First-principles data

formula	symmetry	system	functional	remark	result
monoclinic FeMgO2	C2/m, #12	-	revPBE	not the ground state	net magnetization 0.00 μB per atom
hexagonal C2SiV	P63mc, #186	-	GGA-PBE	-	atomic volume 11.1 Å^3/atom
tetragonal AlMn3Zn2	P4/mmm, #123	-	r²SCAN	-	DOS within ~0.2 eV of EF 0.544 states/eV per atom; spin polarisation of the electronic states near the Fermi level -50.09 %; highest spin magnetic moment among all atomic sites 3.442 μB
Ba2MgCl4I2	I4/mmm	-	MACE-MPA-0 (machine-learned potential)	-	formation energy from the elements -2.13 eV per atom
SrCaSn2O6	Fm-3m	at 7.5 GPa	r²SCAN	doubtful	harmonic average of the effective mass of holes over crystal directions 1.005 m_0
trigonal IrNiPd2Si2	P3m1, #156	-	r²SCAN	-	DOS within ~0.2 eV of EF 0.352 states/eV per atom
orthorhombic AsIPbSr	Pmm2, #25	-	PBE+D3(BJ)	without LO-TO splitting	highest Γ-point phonon frequency 178 cm^-1
VMoSe5	I4mm	-	GGA-PBE	-	DOS within ~0.2 eV of EF 0.709 states/eV per atom